SrGd2Al2O7 (I4/mmm), neutral Al vacancy, 48-atom cell by r2SCAN (remark: doubtful: the cells may be in different spin or electronic states, so their differences needn't come from the stated change) -> net spin moment of the cell 58.56 μB
SSeZr (Pm, no. 6), Ta_Zr center (next to 4 S and 2 Se), 1 of 8 replaced by RS-DDH (remark: doubtful) -> net spin moment of the cell 0.500 μB, largest spin moment on one atom 0.155 μB
Bi2ILaO4 (P4/mmm, no. 123), Pb_Bi center, 1 of 8 replaced by TASK -> net spin moment of the cell 0.923 μB, largest spin moment on one atom 0.096 μB
AsGa6P3Sb2 (P3m1, no. 156), neutral V_Ga center (site 4 of 6), 36 atoms per supercell by revM11 (remark: doubtful) -> net spin moment of the cell 1 μB